D019 Fe3Ga, point defect Pt_Ga, 1 in 6 by HSE06 => electronic DOS in a window of about ±0.4 eV centered on the Fermi energy 0.407 states/eV per atom, electron spin polarization in an energy window around E_F -47.53 %, total spin moment per cell 49.56 μ_B, max. atomic spin moment m_s 2.962 μ_B
Y2Rh3Si [R-3m], neutral Si-on-Rh antisite, 24-atom cell by HSE06 => electronic DOS in a window of about ±0.4 eV centered on the Fermi energy 0.400 states/eV per atom
monoclinic Zr4VCN4 [Cm], point defect Ti_Zr (site 4 of 4), 1 in 12 by PBEsol => electronic DOS in a window of about ±0.4 eV centered on the Fermi energy 0.396 states/eV per atom
cubic IrRh3 [Pm-3m], point defect Co_Rh, 1 in 24 by r2SCAN => electronic DOS in a window of about ±0.4 eV centered on the Fermi energy 1.192 states/eV per atom, electron spin polarization in an energy window around E_F -0.42 %, total spin moment per cell 1.951 μ_B, max. atomic spin moment m_s 2.111 μ_B
trigonal PdBiSe [P3m1], neutral point defect N_i, 27-atom cell by HISS => electronic DOS in a window of about ±0.4 eV centered on the Fermi energy 0.322 states/eV per atom
tetragonal EuAu2Ge2 [I4/mmm] by PBEsol+U => electronic DOS in a window of about ±0.4 eV centered on the Fermi energy 0.330 states/eV per atom, electron spin polarization in an energy window around E_F 3.27 %, max. atomic spin moment m_s 6.718 μ_B
Hf5PtZn4 [P4/mmm] by r2SCAN => electronic DOS in a window of about ±0.4 eV centered on the Fermi energy 0.523 states/eV per atom
tetragonal Ca2Cu3ZnGe4 [P-4m2], neutral point defect Ca_i, 30-atom cell by r2SCAN => electronic DOS in a window of about ±0.4 eV centered on the Fermi energy 0.290 states/eV per atom
monoclinic Ti3V2CrC6 [C2/m], point defect Sc_Ti (site 1 of 2), 1 in 6 by PBEsol => electronic DOS in a window of about ±0.4 eV centered on the Fermi energy 0.423 states/eV per atom, electron spin polarization in an energy window around E_F 0.75 %, total spin moment per cell 0.152 μ_B
tetragonal Cu2Sn [P4/nmm], point defect In_Sn, 1 in 8 by r2SCAN => electronic DOS in a window of about ±0.4 eV centered on the Fermi energy 0.306 states/eV per atom
trigonal BaIrRhO6 [P312], neutral point defect O_i, 27-atom cell by r2SCAN => electronic DOS in a window of about ±0.4 eV centered on the Fermi energy 0.572 states/eV per atom
cubic Y3AlN [Pm-3m] by LDA => electronic DOS in a window of about ±0.4 eV centered on the Fermi energy 0.393 states/eV per atom
orthorhombic MoIr2Co [Ama2] by MGGAC => electronic DOS in a window of about ±0.4 eV centered on the Fermi energy 0.821 states/eV per atom
tetragonal Ca2Ru2O7 [I4_1/amd] by rev-vdW-DF2 => electronic DOS in a window of about ±0.4 eV centered on the Fermi energy 0.653 states/eV per atom
HfSTe [P-3m1] by HSE06+D3(BJ) (remark: doubtful) => electronic DOS in a window of about ±0.4 eV centered on the Fermi energy 0.183 states/eV per atom
hexagonal Ta5Ti [P-6m2] by r2SCAN => electronic DOS in a window of about ±0.4 eV centered on the Fermi energy 1.059 states/eV per atom
hexagonal CeNiZn [P-62m] by HSE03 => electronic DOS in a window of about ±0.4 eV centered on the Fermi energy 0.922 states/eV per atom
monoclinic Ge4Bi3InTe10 [Pm], neutral point defect V_Ge (site 3 of 4), 36-atom cell by HSEsol (remark: doubtful: the average over energy may be far from the value at the Fermi level itself, and can even change the other way) => electronic DOS in a window of about ±0.4 eV centered on the Fermi energy 0.213 states/eV per atom
monoclinic Co2Pt2Ni3 [C2/m] by PBEsol => electronic DOS in a window of about ±0.4 eV centered on the Fermi energy 1.202 states/eV per atom, electron spin polarization in an energy window around E_F -55.10 %, max. atomic spin moment m_s 1.819 μ_B
cubic Na [Im-3m], point defect Zr_Na, 1 in 32 by LDA (remark: doubtful: the k-mesh, or the interpolation on it, may be too coarse) => electronic DOS in a window of about ±0.4 eV centered on the Fermi energy 0.652 states/eV per atom
monoclinic ZrSi2 [P2_1/m] by vdW-DF2 => electronic DOS in a window of about ±0.4 eV centered on the Fermi energy 0.316 states/eV per atom
Nb2PtRh5 [P4/mmm], far pair by AM05 (remark: doubtful: the average over energy may be far from the value at the Fermi level itself, and can even change the other way) => electronic DOS in a window of about ±0.4 eV centered on the Fermi energy 0.608 states/eV per atom
monoclinic YWO4 [C2/c], neutral point defect V_O (3-fold site), 24-atom cell by OFR2 (remark: doubtful: the average over energy may be far from the value at the Fermi level itself, and can even change the other way) => electronic DOS in a window of about ±0.4 eV centered on the Fermi energy 0.252 states/eV per atom
rhombohedral La2CoSi [R3m], point defect Ca_La (site 1 of 2), 1 in 14 by PBEsol => electronic DOS in a window of about ±0.4 eV centered on the Fermi energy 1.165 states/eV per atom
tetragonal Y8Ge5S [I-4], point defect Sb_Ge (site 2 of 2), 1 in 10 by HSEsol (remark: doubtful: the cells may differ in a second way, such as a distortion that only some of them made, so their differences needn't come from the stated change) => electronic DOS in a window of about ±0.4 eV centered on the Fermi energy 0.563 states/eV per atom
cubic YbPdCu4 [F-43m], point defect Pt_Cu, 1 in 16 by AM05 => electronic DOS in a window of about ±0.4 eV centered on the Fermi energy 0.286 states/eV per atom
monoclinic Sn5HgSe6 [C2/m], neutral point defect V_Se (site 1 of 2), 36-atom cell by GAM => electronic DOS in a window of about ±0.4 eV centered on the Fermi energy 0.199 states/eV per atom
tetragonal Mg4AuCu [I422], point defect Mn_Cu, 1 in 4 by r2SCAN+rVV10 => electronic DOS in a window of about ±0.4 eV centered on the Fermi energy 0.373 states/eV per atom, electron spin polarization in an energy window around E_F -8.34 %, max. atomic spin moment m_s 4.008 μ_B
cubic CaMgYZn [F-43m] by PBEsol => electronic DOS in a window of about ±0.4 eV centered on the Fermi energy 0.747 states/eV per atom
La5Pt2Sn [Fmmm], neutral La vacancy (site 1 of 3), 32-atom cell by HSE06 => electronic DOS in a window of about ±0.4 eV centered on the Fermi energy 0.791 states/eV per atom
trigonal Ni3Cu2Al [P-3m1] by PBEsol => electronic DOS in a window of about ±0.4 eV centered on the Fermi energy 0.920 states/eV per atom, Hill shear modulus 81.07 GPa, aggregate Young's modulus Y (VRH) 213.1 GPa, elastic stiffness c11 333.7 GPa, elastic stiffness c12 136.1 GPa, elastic stiffness c13 106.9 GPa
rhombohedral Y8C3NS4 [R-3m], neutral point defect V_S (site 1 of 2), 32-atom cell by r2SCAN => electronic DOS in a window of about ±0.4 eV centered on the Fermi energy 0.205 states/eV per atom